Computed values

Within r2SCAN+rVV10, neutral antisite silicon on the copper sublattice in Cu2NbZrSi4 [P4mm] (calculated in a cell of 32 atoms) is found to have a DOS near EF (about ±0.4 eV) of 0.241 states/eV per atom.

Within DFT (PBEsol), a substitutional arsenic impurity at the indium site in InPd [Pm-3m] (site fraction 1/16) is found to have a DOS near EF (about ±0.4 eV) of 0.341 states/eV per atom.

A substitutional carbon impurity at the nitrogen site (next to 3 Hf, 1 Sc and 2 Zr) in ZrHf2ScN4 [P2/m] (site fraction 1/16) was studied in DFT (r2SCAN), where its DOS near EF (about ±0.4 eV) equals 0.269 states/eV per atom.

Within hybrid DFT (HSE06), a substitutional arsenic impurity at the sulfur site in uranium oxysulphide [P4/nmm] (site fraction 1/8) (remark: doubtful) is found to have a DOS near EF (about ±0.4 eV) of 0.200 states/eV per atom and a spin polarisation in the vicinity of the Fermi level of 73.08 %.

hexagonal tungsten carbide [P-6m2] was studied in DFT (LDA), where its DOS near EF (about ±0.4 eV) equals 0.172 states/eV per atom.

Neutral antisite nickel on the magnesium sublattice (next to 3 Hf, 1 Mg and 12 Ni) in Ni8HfMg3 [Cm] (calculated in a cell of 36 atoms) was studied in DFT (PBEsol), where its DOS near EF (about ±0.4 eV) equals 0.955 states/eV per atom.

Within DFT (r2SCAN), a substitutional palladium impurity at the copper site (site 1 of 3) in Cu3NiZr2Si4 [P-4m2] (site fraction 1/12) is found to have a DOS near EF (about ±0.4 eV) of 0.268 states/eV per atom.

A substitutional manganese impurity at the gold site in Au2Nb3 [I4/mmm] (site fraction 1/10) was studied in hybrid DFT (HSE06), where its DOS near EF (about ±0.4 eV) equals 0.488 states/eV per atom, its spin polarisation in the vicinity of the Fermi level equals -2.18 %, its total spin moment per cell equals 4.4 μB and its largest on-site spin moment equals 4.251 μB.

Sc3Rh2Cu [P2/m] was studied in DFT (LDA), where its DOS near EF (about ±0.4 eV) equals 0.612 states/eV per atom.

Within r2SCAN+SOC, a neutral platinum vacancy (site 1 of 3) in Pt3PdGe2 [Pmc21] (calculated in a cell of 24 atoms) is found to have a DOS near EF (about ±0.4 eV) of 0.225 states/eV per atom.

Sn2V [P6222] was studied in MGGAC, where its DOS near EF (about ±0.4 eV) equals 0.376 states/eV per atom, its spin polarisation in the vicinity of the Fermi level equals -26.09 % and its largest on-site spin moment equals 1.223 μB.

Within DFT (PBEsol), a neutral Ge-on-Pd antisite (site 3 of 3) in RuPd5GeSi2 [Amm2] (36-atom cell) is found to have a DOS near EF (about ±0.4 eV) of 0.371 states/eV per atom.

Sc3YSb3Te [Amm2] was studied in hybrid DFT (HSE06), where its DOS near EF (about ±0.4 eV) equals 0.252 states/eV per atom.

Ba3Rh7B2 [C2/m] was studied in DFT (PBEsol), where its DOS near EF (about ±0.4 eV) equals 0.855 states/eV per atom.

Within optB88-vdW, WK3S4 [I-43m] is found to have a DOS near EF (about ±0.4 eV) of 0.528 states/eV per atom.

Within DFT (PBEsol), a substitutional platinum impurity at the nickel site (next to 6 Au and 6 Ni) in Au2Ni7 [P-31m] (site fraction 1/21) is found to have a DOS near EF (about ±0.4 eV) of 1.453 states/eV per atom, a spin polarisation in the vicinity of the Fermi level of -64.11 % and a largest on-site spin moment of 0.675 μB.

A neutral La vacancy in LaAg5 [F-43m] (24-atom cell) was studied in WC, where its DOS near EF (about ±0.4 eV) equals 0.478 states/eV per atom.

Y substituting for Sc (site 1 of 3) in Sc3MnS6 [R3] (1 in 9) was studied in DFT (PBEsol), where its DOS near EF (about ±0.4 eV) equals 0.273 states/eV per atom, its spin polarisation in the vicinity of the Fermi level equals 79.96 %, its total spin moment per cell equals 12 μB and its largest on-site spin moment equals 3.559 μB.

Within AM05, auricupride (Cu3Au) is found to have a DOS near EF (about ±0.4 eV) of 0.293 states/eV per atom.

AuPd3La2Sb4 [C222] was studied in hybrid DFT (HSE06), where its DOS near EF (about ±0.4 eV) equals 0.303 states/eV per atom.

A substitutional gold impurity at the palladium site in Al3Cu2PdZr2Sc [Amm2] (site fraction 1/4) was studied in hybrid DFT (HSE06), where its DOS near EF (about ±0.4 eV) equals 0.476 states/eV per atom.

Within rVV10, a substitutional chlorine impurity at the selenium site (site 1 of 6) in Mo3NbSe6Te2 [P1] (site fraction 1/12) (remark: doubtful: it relaxed to a cell whose proportions differ from the given one's by over 8%) is found to have a DOS near EF (about ±0.4 eV) of 0.554 states/eV per atom.

Sn4TaTi [I4/mcm] was studied in r2SCAN+SOC, where its DOS near EF (about ±0.4 eV) equals 0.567 states/eV per atom.

Within DFT (PBEsol), a substitutional tungsten impurity at the molybdenum site in Ni2MoSi3 [R3m] (site fraction 1/4) is found to have a DOS near EF (about ±0.4 eV) of 0.431 states/eV per atom.